Task: estimate the r2SCAN+rVV10 result for a C atom (in C3H9O2Si; bonded to 3 H and O; one of 2 alike) of the adsorbed product of the step O-H* + SiMe(OMe)3 → O-SiMe(OMe)2* + MeOH on silanol-terminated SiO2 (α-cristobalite, (101) face) with 4.9 single ≡Si–OH sites per nm² (coverage 0.61 per nm²) (remark: the product may have lower forms).
Answer: bond length C-H 1.09 Å, bond length C-O 1.43 Å and height above the adsorbate-free surface's top heavy atom 1.7 Å

Q: What does r²SCAN give for the H_i–Mo_W center in 2H-WSe2 (P6_3/mmc) (2H polytype, at the measured lattice, charge +1, Cs symmetry, local vibrational mode: the 2nd highest of 3 found about its light atoms)?
A: The harmonic wavenumber is 1346 cm-1 and the harmonic wavenumber (D in place of the defect's H) is 954 cm-1.

Task: estimate the r²SCAN result for an O atom (of a hydroxyl; neighbours Zn at 2.05 Å (which has 4 O), In at 2.23 Å (6 O), In at 2.27 Å (4 O); H at 0.974 Å; 0.97 Å from the defect) at interstitial H (charge -1; as a hydroxyl; nearest metals In at 2.6 Å, Zn at 2.7 Å, In at 2.7 Å, Zn at 2.9 Å and Zn at 2.9 Å) in a-InZnO (In:Zn = 1:3) (remark: such values missed their lab check; a learned potential made the glass; it may ionize in a larger cell; metals trap two of the electrons, and in HSE06 such forms are almost never as stable as charge +1; includes a lasting rearrangement of the glass).
Answer: quadrupole coupling C_Q of ¹⁷O -5.87 MHz and field-gradient asymmetry η 0.22

Q: What does B3LYP-D4/C-PCM give for the first intermediate in the aqueous cleavage of the Si-N bond of Si(OH)F2-NHSiH3 (a cluster model of silicon nitride) by H2PO4⁻ (3 further explicit waters, etchant at 1 mol/L, associative path; at this point: adduct)?
A: The Si-N distance (bond to the leaving group) is 1.720 Å.

Q: What does PBEsol on r2SCAN geometries give for one impact of a neutral 50 eV Ar atom on clean (111) surface of copper (incident at 30° from the normal, on a line that passes 0.44 Å from Cu at the top and 1.77 Å from Cu at the top, slab at 0 K, at the moment of the greatest force on the projectile) (remark: not checked against measurements; one trajectory, not a mean)?
A: The potential energy (relative to the slab at rest and the projectile far away) is 26.79 eV.

Task: estimate the RPBE//r2SCAN+rVV10 result for the reaction 1/2 H2(g) → H(surface) on monolayer H-terminated Ge(111) (one H per top Ge atom) after uptake of a further 3.2 H atoms per nm² (1.25 nm² cell) (remark: r2SCAN+rVV10 missed its lab check on metals; a rebuilt layer, which a real surface needn't reach).
Answer: mean reaction energy (from zero up to this coverage) 0.33 eV and mean reaction energy (from 1.6 per nm² up to this coverage) 0.24 eV

Q: What does r2SCAN ΔSCF on r2SCAN+rVV10 geometries give for a C atom (bonded to H and 2 C) of intact adsorbed hexafluoroacetylacetone (enol) on a-Al2O3 with F coverage of 7.2 nm⁻² (coverage 0.90 per nm²) (remark: not checked against measurements; one small patch, and a learned potential made the glass; the surface is metastable, as it has a lower form; less sure, as electrons probably drifted into a level that the hole pulls down)?
A: The core-level C 1s binding-energy shift (relative to C bonded to H and 2 C in gaseous Hhfac) is 0.12 eV and the final-state (screening) part of the C 1s shift (relative to C bonded to H and 2 C in gaseous Hhfac) is -0.88 eV.

Q: What does ωB97M-V//ωB97X-D3(BJ) give for the gas-phase dissociation RhCp(vtms)(CO) → RhCp(vtms) + CO (vtms: vinyltrimethylsilane) (remark: not checked against measurements)?
A: The bond dissociation energy at 0 K is 1.56 eV.

Task: estimate the r2SCAN ΔSCF on r2SCAN+rVV10 geometries result for a Mo atom (bonded to 6 C) of intact adsorbed Mo(CO)6 on hydroxylated m-HfO2(-111) surface with terminal OH, bridging OH and H2O coverages of 2.3, 2.3 and 2.3 nm⁻² (coverage 0.76 per nm²) (remark: not checked against measurements; less sure for a transition metal in a compound).
Answer: core-level Mo 3d5/2 binding-energy shift (relative to Mo bonded to 6 C in gaseous hexacarbonylmolybdenum) -0.45 eV, initial-state part of the Mo 3d5/2 shift (relative to Mo bonded to 6 C in gaseous hexacarbonylmolybdenum) 0.37 eV and final-state (screening) part of the Mo 3d5/2 shift (relative to Mo bonded to 6 C in gaseous hexacarbonylmolybdenum) -0.82 eV

Q: What does HISS give for interstitial H near the interface of HfO2 on Ga-terminated GaAs(001) (0.7 Å into the amorphous HfO2 from interface 2, the lower cation-terminated (001) face of GaAs against HfO2, bonded to 1 O at charge +1, bonded to 1 O at charge -1) (remark: one site in one model; shallow levels aren't counted)?
A: The stable charge across the gap of GaAs is 1 e.

Q: What does HSE06 on r2SCAN geometries give for an O atom (bonded to 1 In and 3 Zn; 3.30 Å from the defect) at an O vacancy with one H 2.9 Å away (charge -1; as H on metal; the missing O was bonded to 1 In and 3 Zn; the metals nearest to the vacant site are Zn at 1.5 Å, Zn at 1.6 Å, Zn at 1.9 Å, In at 2.7 Å and In at 2.9 Å) in a-InZnO (In:Zn = 1:2) (remark: such values missed their lab check; a learned potential made the glass; metals trap two of the electrons, and in HSE06 such forms are almost never as stable as charge +1)?
A: The quadrupole coupling C_Q of ¹⁷O is -2.05 MHz.

Q: What does rev-vdW-DF2 give for an ordered monolayer of the phosphonic acid C12H24F3O3P (R-PO(OH)2 → RPO3H* + H*, R = 12,12,12-trifluorododecyl, H* on a surface anion) on clean (101) facet of anatase-phase TiO2 (3.88 molecules per nm², 3 per cell) (remark: protons moved, so the layer isn't quite the equation's product)?
A: The number of gauche bonds in the tails is 0 per cell, the mean number of bonds to the surface is 1.33 per molecule and the mean bond length from the molecule's O to the surface's Ti is 2.09 Å.